First-principles data

monoclinic AlGaIn2Sb2AsP (space group Cm) was studied in r²SCAN, where its mean distance from As to its 4 nearest neighbours equals 2.558 Å and its mean distance from Sb to its 4 nearest neighbours equals 2.716 Å.
Within SCAN+rVV10, monoclinic SnAlMo10 (space group C2/m) is found to have a formation energy of 0.06 eV per atom.
Within GGA-PBEsol, TiSnO4 (space group I-4m2) (+1.5% biaxial strain in the (001) plane) is found to have a calculated smallest direct gap of 2.628 eV.
tetragonal Zn2Zr3Hf (space group P4mm) was studied in HSE06 (remark: without LO-TO splitting), where its highest zone-center phonon frequency equals 206 cm⁻¹.
cubic GaPt2Mn (space group Fm-3m) was studied in GGA-PBEsol, where its volume equals 14.4 Å³ per atom.
Cd2Zn3Te5 (space group I-4m2) was studied in r²SCAN, where its lowest optical phonon at the zone centre (negative if imaginary) equals 32.40 cm⁻¹, its mean lattice thermal conductivity at 300 K equals 5.824 W/(m K), its lattice thermal conductivity across the c axis at 300 K equals 6.659 W/(m K) and its mean lattice thermal conductivity at 300 K with a single isotope of each element equals 5.955 W/(m K).
Within r²SCAN+rVV10, tetragonal Al2InNi3 (space group P4/mmm) is found to have a volume of 12.7 Å³ per atom.
tetragonal Ag2HgSiS4 (space group I-42m) was studied in HSE06, where its calculated smallest direct gap equals 1.705 eV.